Crystal  Symmetry  Case  Theory  Remark  Result
trigonal Sr$_3$Ga$_3$Ge$_2$NbO$_{14}$  P321  -  HSE06+BSE  -  binding energy E$_b$ of the lowest-energy direct exciton 1.097 eV; energy of the first bright exciton 4.163 eV; RI at 589 nm (incl. excitons) 1.956
WMo2TiSe8  P3m1  -  DFT (LDA)  -  density of electronic states g(E) within roughly 0.4 eV on either side of the Fermi level 0.178 states/eV per atom
orthorhombic Mn$_5$Ni  Pmmm  -  DFT-r2SCAN  -  crystallographic density D$_x$ 8.789 g/cm^3; average nearest-neighbor distance ⟨d$_{NN}$⟩ 2.290 Å; lattice parameter along the a axis 2.418 Å; lattice parameter b 3.872 Å; unit-cell edge length c 6.727 Å; Ni-site bond length averaged over the 14 nearest neighbours 2.535 Å
HfTi2MoC2N2  C2  Imm2 order  DFT-r2SCAN  -  lattice parameter along the a axis 6.177 Å; lattice parameter b 8.805 Å; unit-cell edge length c 4.360 Å; crystallographic density D$_x$ 8.339 g/cm^3; average nearest-neighbor distance ⟨d$_{NN}$⟩ 2.136 Å
tetragonal AuAgSn$_4$  P4/mmm  -  PET-OMat-S (machine-learned potential)  -  ΔE relative to Imma -0.260 meV atom⁻¹
SrPbCr2O8  I-4m2  -  DFT-HSE06  -  elastic constant C$_{33}$ 174.4 GPa; elastic constant C$_{44}$ 19.56 GPa; ν$_H$ 0.360; longitudinal wave speed c$_L$ in a polycrystal 4.289 km/s; polycrystalline transverse sound velocity 2.005 km/s; Debye temperature from elastic constants 268.4 K
orthorhombic Pd$_4$AuCuSn$_2$  Pmmm  -  DFT-r2SCAN  -  atomic volume 16 Å^3/atom
orthorhombic Co$_2$Cu$_4$AgMg  Pmm2  -  MACE-MPA-0 (machine-learned potential)  without LO-TO splitting  highest Γ-point phonon frequency 269 1/cm
MgWN2  P63/mmc  +1% biaxial strain in the (0001) plane  DFT-r2SCAN  doubtful: two programs disagree under PBEsol  electron effective mass m* 0.46 m₀
rhombohedral GaBPAs  R3m  +2.4% (0001) biaxial strain, out-of-plane dimension fixed  DD-RSH-CAM  -  calculated energy gap 1.5 eV
rhombohedral Al$_5$N$_3$As$_2$  R3m  -  PET-OMat-S (machine-learned potential)  -  minimum optical phonon frequency ω$_{min}$ at the Γ point (imaginary modes negative) 22.73 1/cm
trigonal Al$_3$PAsSb  P3m1  -  DFT-PBEsol  -  electron effective mass m* 0.37 m₀
trigonal Hf$_2$ZrSn$_2$Te$_{10}$  P-3m1  -  HSEsol  -  calculated energy gap 0.0 eV
ilmenite-type manganese metagermanate  -  -1.5% (0001) biaxial strain  DFT-PBEsol  -  magnetic moment 0.0 μ_B/atom
trigonal MnCr$_2$O$_8$  P-3  120° magnetic spiral  DFT-HSE06  -  magnetic moment 0.0 μ_B/atom
Bi4Zr3O12  I4/mmm  -  rev-vdW-DF2  -  atomic volume 14 Å^3/atom
BaCaCuZn4Ge3  P-4m2  -3% biaxial strain in the (001) plane  DFT-r2SCAN  -  atomic volume 19 Å^3/atom
trigonal Al$_3$CoNi  P3m1  -  GW (G0W0 from PBE)  -  density of electronic states g(E) within roughly 0.2 eV on either side of the Fermi level 0.718 states/eV per atom
Zr2TiVS8  P-3m1  -  BEEF-vdW  -  magnetic moment 0.1 μ_B/atom
LiNbO3-type zinc tin trioxide  R3c  +0.75% (11-20) biaxial strain  DFT-HSE06  doubtful  direction-averaged hole mass m$_h$ (harmonic mean) 2.334 m₀
tetragonal Ca$_2$SnGeO$_6$  I4/m  -  DFT-HSE06  -  calculated energy gap 3.9 eV
trigonal Mo$_2$TiS$_6$  P-31m  at the lattice parameters of Hf$_2$TiS$_6$  r2SCAN+rVV10  -  average nearest-neighbor distance ⟨d$_{NN}$⟩ 2.473 Å; Mo-site bond length averaged over the 6 nearest neighbours 2.473 Å
W2Ir3Co3  Pm  -  DFT-PBEsol  -  atomic volume 13 Å^3/atom
Ba2GeSe2S2  P21/m  -  GW (G0W0 from HSE06)  -  calculated minimum direct band gap 3.624 eV